[r2SCAN with the gap of HSE06, with independent particles] BeNaSb in P6_3/mmc: highest principal refractive index at 1550 nm = 3.11
[r2SCAN with the gap of HSE06, with independent particles] ZnCuAgSiTe4 in I-4: highest principal refractive index at 1550 nm = 3.18
[r2SCAN+rVV10 with the gap of HSE06, with independent particles] GaLaTe2 in P2_1/m: highest principal refractive index at 1550 nm = 3.96
[r2SCAN with the gap of HSE06, with independent particles] Ga3SiCN3 in Pm: highest principal refractive index at 1550 nm = 2.31
[r2SCAN with the gap of HSE06, with independent particles] Sr3N2 in Ia-3: highest principal refractive index at 1550 nm = 2.43
[r2SCAN+rVV10 with the gap of HSE06, with independent particles] AgHgSBr in Pmma: highest principal refractive index at 1550 nm = 2.38
[r2SCAN with the gap of HSE06, with independent particles] ordered Mg0.75Zn0.25O in Pm-3m, gap: HSE06, wavelength: 1550, height: 310: highest principal refractive index at 1550 nm = 1.79
[r2SCAN with the gap of HSE06, with independent particles] ZnMg2N2 in I4/mmm: highest principal refractive index at 1550 nm = 2.71
[r2SCAN+rVV10 with the gap of HSE06, with independent particles] GaCu2BS4 in I-4: highest principal refractive index at 1550 nm = 2.65
[r2SCAN with the gap of HSE06, with independent particles] BeZnS2 in R3m: highest principal refractive index at 1550 nm = 2.29
[r2SCAN, with independent particles] CuBSeS in I2_12_12_1, gap: own, wavelength: 1550, height: 310: highest principal refractive index at 1550 nm = 3.00
[r2SCAN with the gap of HSE06, with independent particles] chalcopyrite AlCuTe2: highest principal refractive index at 1550 nm = 2.86
[r2SCAN+rVV10 with the gap of HSE06, with independent particles] CdAg2SiSeS3 in Pc: highest principal refractive index at 1550 nm = 2.46
[r2SCAN with the gap of HSE06, with independent particles] In2CS in I-42d: highest principal refractive index at 1550 nm = 2.81
[r2SCAN+rVV10 with the gap of HSE06, with independent particles] ScIn3S6 in I41/amd: highest principal refractive index at 1550 nm = 2.55
[r2SCAN+rVV10 with the gap of HSE06, with independent particles] GaSiTe in R-3m: highest principal refractive index at 1550 nm = 3.17